We ran B3LYP-D4/C-PCM with no outer waters on [Fe(C₁₀H₁₂N₂O₈)]2− in water (distorted octahedral, quintet, ligand bound by 2 amine N and 4 carboxyl O; ligand, in any protonation state: ethylenediaminetetraacetate) and found that its zero-point energy correction is 621.7 kJ mol⁻¹ and its Fe coordination number is 6.